Computed values

Crystal & Symmetry & Functional & Remark & Result \\
\hline
monoclinic Pb$_{2}$PtSeS$_{2}$ & C2/c, no. 15 & PBEsol & - & N(E) within ~0.4 eV of E$_{F}$ 0.337 states/eV per atom \\
rhombohedral Yb$_{6}$NbO$_{12}$ & R$\bar{3}$, no. 148 & r2SCAN & doubtful: two programs disagree under PBEsol & N(E) within ~0.4 eV of E$_{F}$ 2.373 states/eV per atom \\
triclinic HfAu$_{4}$Zn & P$\bar{1}$, no. 2 & r2SCAN & - & N(E) within ~0.4 eV of E$_{F}$ 0.298 states/eV per atom \\
tetragonal YOs$_{2}$Si$_{2}$ & I4/mmm, no. 139 & LDA & - & N(E) within ~0.4 eV of E$_{F}$ 0.569 states/eV per atom \\
monoclinic Nb$_{4}$Co$_{5}$Ir$_{3}$ & P2/m, no. 10 & r2SCAN & - & N(E) within ~0.4 eV of E$_{F}$ 0.967 states/eV per atom; spin polarization P close to the Fermi level -16.60 %; highest spin magnetic moment among all atomic sites 1.731 Bohr magnetons \\
orthorhombic Ta$_{2}$TiMo$_{9}$ & Immm, no. 71 & OFR2 & - & N(E) within ~0.4 eV of E$_{F}$ 0.584 states/eV per atom \\
cubic BaInO$_{3}$ & Pm$\bar{3}$m, no. 221 & SOGGA & - & N(E) within ~0.4 eV of E$_{F}$ 0.870 states/eV per atom \\
orthorhombic La$_{4}$Cu$_{3}$Ge & Pmm2, no. 25 & HSE06 & - & N(E) within ~0.4 eV of E$_{F}$ 0.832 states/eV per atom; ω$_{max}$(Γ) of the simulation cell 149.3 cm⁻¹ \\